We ran r2SCAN+rVV10 on a neutral In atom on Si's site in Si(001)-2×1 with H termination (slab area 2.36 nm² per cell) and found that its mean length of the In atom's bonds to the host (in the top atomic layer) is 2.67 Å, its mean length of the In atom's bonds to the host (in the second atomic layer) is 2.62 Å, its mean length of the In atom's bonds to the host (in the third atomic layer (between the dimer rows)) is 2.57 Å, its mean length of the In atom's bonds to the host (in the third atomic layer (under a dimer row)) is 2.56 Å, its mean length of the In atom's bonds to the host (in the fourth atomic layer (between the dimer rows)) is 2.56 Å and its mean length of the In atom's bonds to the host (in the fourth atomic layer (under a dimer row)) is 2.52 Å.